DFT results

With r²SCAN on r²SCAN+rVV10 geometries, we obtain for a freestanding (110)-oriented cubic Fm-3m HfO2 thin film with a thickness of 7 cation layers (unpassivated, symmetry enforced) (remark: not checked against measurements; keeps its phase only while its symmetry is held) a specific surface energy (mean of both faces) of 1.67 J m-2, an E − E(bulk monoclinic P21/c) of 767.2 meV per cation and an abs. face-to-face vacuum-level offset of 0.00 eV.